Crystal & Space group & System & Method & Remark & Result \\
\hline
stack of MoS2, MoS2 and WS2 (bottom to top) in AbA CaC BcB stacking & - & bottom-up stacking notation, uppercase anions, strained into a commensurate 1×1 cell & r2SCAN+rVV10 & not checked against measurements & electron transfer upward from layer 1 to layer 2 -1.78 ×10¹² cm⁻²; electron transfer upward from layer 2 to layer 3 -2.59 ×10¹² cm⁻² \\
Si–C scission (cluster: Si(CH3)3-CH3, model for: low-k OSG, etchant: aq. HF2⁻) & - & 3 more waters included explicitly, 1 mol dm⁻³ etchant, proceeds directly with no adduct & LC-ωPBE-D3(BJ)/SMD//B3LYP-D4 & this method missed its lab check; B3LYP-D4 and ωB97M-V disagree, so the saddle may be misplaced & Gibbs energy barrier at 25 °C (largest rise from the reactants or any minimum reached first) 185.4 kJ/mol; log10 of the Eyring rate per bond in s⁻¹ (25 °C, 1 mol/L of etchant) -19.7 \\
bare W(110) surface & - & reaction AlCl3 → AlCl2* + Cl* at a full inhibitor layer of butanethiol (bound by BuSH → C4H9* + S* + ½ H2; 2.7 per nm²), less one molecule per cell,, 1.48 nm² surface unit cell, gas-phase pressure of 10 Pa & transition-state theory on r2SCAN+rVV10 & not checked against measurements; an upper limit; other bonds change too; with estimated vibrations & log10 of the net rate per site in s⁻¹, ignoring competing reactions (150 °C) 4.3; log10 of the net rate per site in s⁻¹, ignoring competing reactions (250 °C) 4.3; log10 of the net rate per site in s⁻¹, ignoring competing reactions (350 °C) 4.3 \\
β-Si3N4(0001) with 6.0 OH and 6.0 NH per nm² & - & band of the O-H stretch of hydrogen-bonded OH bonded to Si (9 modes per cell), 1.5 nm² cell & r2SCAN+rVV10 & not checked against measurements & infrared intensity (per cell, field normal to the surface) 44 km/mol \\
hydrogenated amorphous SiC with 42 atomic percent hydrogen (simulated as Si40C44H60) & - & reaction Si-Si + HF → Si-F + H-Si of one molecule with one Si-Si bond, one site selected for a low-lying transition state, d(Si–Si) = 2.4 Å, attacked Si with 3 C and 1 Si neighbors, leaving Si with 3 C and 1 Si, ∠ at the latter = 96°, 101° and 118° from this bond & PBE0-D3(BJ) on r2SCAN+rVV10 geometries & not checked against measurements; the glass is a bond-switching model & energy of the molecule beside the bond before it reacts (relative to the free gas and the empty glass) -0.34 eV \\
bare Mo(110) surface & - & one impact of a neutral 25 eV Ar atom, incident along the normal, on a line that passes 0.87 Å from Mo at the top and 0.84 Å from Mo 2.1 Å below the top, slab at 0 K, at the moment of the greatest force on the projectile & RPBE on r2SCAN geometries & not checked against measurements; one trajectory, not a mean & potential energy (relative to the slab at rest and the projectile far away) 15.34 eV \\
RhSi & #62 & freestanding nanowire (growth direction [100], diameter 0.43 nm), 6 atoms/cell, cell formula Rh3Si3 & DFT (r2SCAN) & partly reconstructed from the ideal cut & density of states at the Fermi level 0.315 states/(eV atom) \\
dissociative attachment of a free electron to an isolated BeO molecule producing Be and O⁻ & - & - & B2GP-PLYP-D3(BJ)//ωB97X-D3(BJ) & not checked against measurements & thermochemical threshold energy at 0 K 3.18 eV \\